First-principles data

1. Al6PN2As3 (P31m), neutral Al on the As site, 36 atoms per supercell, pure elements as reference: DFT-r2SCAN formation energy 3.26 eV
2. BaLiAgGeSe4 (I-4), neutral Li interstitial, 32-atom cell, from the pure elements: DFT-PBEsol formation energy -0.41 eV
3. WZrS3Se (P3m1), neutral W vacancy, 24 atoms per supercell, pure elements as reference: PET-OMAD-S (machine-learned potential) (remark: doubtful: it includes the strain energy of another functional's geometry) formation energy 4.86 eV
4. In3PAs2 (P3m1), neutral In vacancy (next to 1 As and 3 P), 24 atoms per supercell, pure elements as reference: WC (remark: doubtful: it includes the strain energy of another functional's geometry) formation energy 4.02 eV
5. In2BP2As (I-4m2), neutral As on the B site, 30 atoms per supercell, pure elements as reference: DFT-PBE (remark: doubtful: it includes the strain energy of another functional's geometry) formation energy -0.70 eV
6. MgZnSiO4 (Imma), neutral Mg vacancy, 28 atoms per supercell, pure elements as reference: PBE+D3 (remark: doubtful: it includes the strain energy of another functional's geometry) formation energy 8.42 eV
7. Ir3SnO8 (P2/m), neutral Sn-on-Ir antisite (site 2 of 2), 24-atom cell, from the pure elements: DFT-r2SCAN (remark: doubtful: it includes the strain energy of another functional's geometry) formation energy -1.73 eV
8. Cd2SSe (P4/mmm), neutral S vacancy, 32 atoms per supercell, pure elements as reference: DFT-r2SCAN formation energy 2.47 eV
9. CdHg2Zn2Te5 (Imm2), neutral Te vacancy (next to 4 Zn), 30 atoms per supercell, pure elements as reference: MACE-MPA-0 (machine-learned potential) formation energy 2.93 eV
10. Cs3BrI2 (Cmmm), neutral Br vacancy, 24 atoms per supercell, pure elements as reference: SevenNet-0+D3(BJ) (machine-learned potential) formation energy 2.42 eV
11. NaLiAl2Se4 (C222_1), neutral Na vacancy, 32 atoms per supercell, pure elements as reference: DFT-PBEsol formation energy 3.02 eV
12. AlCu2InO4 (P-3m1), neutral O vacancy (next to 3 Al and 1 Cu), 32 atoms per supercell, pure elements as reference: DFT-PBE formation energy 5.04 eV
13. WMoSe2Te2 (P-6m2), neutral W vacancy, 24 atoms per supercell, pure elements as reference: DFT-PBE (remark: doubtful: it includes the strain energy of another functional's geometry) formation energy 4.29 eV
14. Sn4Si3GeO16 (Imm2), neutral O vacancy (site 5 of 8), 24 atoms per supercell, pure elements as reference: DFT (LDA) (remark: doubtful: it includes the strain energy of another functional's geometry) formation energy 4.47 eV
15. AuAg (P-6m2), neutral Au on the Ag site, Ag-rich limit, 36-atom supercell: DFT-PBE formation energy 0.05 eV
16. InAlAsSb (R3m), neutral Al on the In site, 28 atoms per supercell, pure elements as reference: DFT-PBE formation energy -0.23 eV
17. KZnBi (P4/nmm), neutral Zn-on-Bi antisite, 24-atom cell, from the pure elements: DFT-PBEsol (remark: doubtful) formation energy 1.24 eV
18. HfTiO4 (P-42_1m), neutral interstitial Li, 24 atoms per supercell, pure elements as reference: DFT-PBE formation energy -1.06 eV
19. GeSiO4 (Cmmm), neutral Si vacancy, 24-atom cell, from the pure elements: DFT-PBE formation energy 13.54 eV
20. vulcanite (CuTe) (Pmmn), neutral O interstitial, 32-atom cell, Cu-rich: PBE+D3(BJ) formation energy -0.01 eV
21. A-La2O3, neutral O vacancy (6-fold site), O-rich limit, 30-atom supercell: SevenNet-0 (machine-learned potential) formation energy 5.99 eV
22. Li8PbO6 (R-3), neutral Li interstitial, 30-atom cell, from the pure elements: PET-OMat-S (machine-learned potential) formation energy -0.28 eV
23. Zr2Al (I4/mcm), neutral Al vacancy, 24-atom cell, Al-rich: DFT-PBE formation energy 2.22 eV
24. ZrNi2 (Fd-3m), neutral Ni-on-Zr antisite, 24-atom cell, Ni-rich: SevenNet-l3i5 (machine-learned potential) formation energy -1.57 eV
25. Li (Im-3m), neutral single vacancy, 54 atoms per supercell, pure elements as reference: PET-OMAD-S (machine-learned potential) formation energy 0.44 eV; vs observed: Li (Im-3m): vacancy formation energy 0.48 eV (high end of differing experimental values)
26. Al4PAs2Sb (R3m), neutral Al on the Sb site, 32 atoms per supercell, pure elements as reference: MS2 (remark: doubtful: it includes the strain energy of another functional's geometry) formation energy 1.76 eV
27. Bi3SbTe6 (Cm), neutral Te self-interstitial, 30 atoms per supercell, pure elements as reference: LAK (remark: doubtful: it includes the strain energy of another functional's geometry) formation energy 2.65 eV
28. Sn3ZnO4 (P-1), neutral Sn vacancy (site 3 of 3), 32 atoms per supercell, pure elements as reference: MACE-MPA-0+D3(BJ) (machine-learned potential) (remark: doubtful: it relaxed to a cell whose proportions differ from the given one's by over 8%) formation energy 2.17 eV
29. Ge3Si3N8 (C2), neutral Ge vacancy (site 2 of 2), 28 atoms per supercell, pure elements as reference: DFT-PBEsol formation energy 8.46 eV
30. ScInN2 (I4_1/amd), neutral In on the Sc site, 32 atoms per supercell, pure elements as reference: vdW-DF-C09 (remark: doubtful: it includes the strain energy of another functional's geometry) formation energy 4.75 eV
31. Cd3SeTe2 (P3m1), neutral Cd vacancy (next to 1 Se and 3 Te), 24 atoms per supercell, pure elements as reference: DFT-PBE formation energy 2.57 eV
32. ScZnInO4 (R3m), neutral O interstitial, 28-atom cell, from the pure elements: optB88-vdW (remark: doubtful: it includes the strain energy of another functional's geometry) formation energy 0.77 eV